* LiHNb2O6 (R3): PET-OMAD-S (machine-learned potential) lowest optical phonon frequency at Γ (imaginary shown as negative) -1403 1/cm
* Si3CSn2 (P3m1): r2SCAN meta-GGA computed Eg 0.0 eV